At the r²SCAN+SOC level, a (101)-oriented surface of TlSe-type KInS2 (film thickness 12.6 Å) shows a surface energy γ of 0.52 J m-2. At the DFT-LDA level, a (110)-oriented surface of tetragonal TiNi2Ga [P4/mmm] (film thickness 6.4 Å) shows a work function of 4.38 eV. At the N12 level, neutral copper at an interstitial site (Cu_i) in monoclinic ZrCl2I2 [P2/c] (periodic cell with 30 atoms) (remark: doubtful: a missing or small moment may come from starting with too little spin, or none) shows a total spin moment ms of the cell of 0.000 μB and a largest atomic spin magnetic moment of 0.000 μB. At the hybrid DFT (HSE06) level, In4GaAl3N8 [Pm] shows a calculated maximum bandgap in the neighbourhood of the Fermi energy of 2.128 eV and a calculated E_LUMO − E_HOMO of 2.128 eV.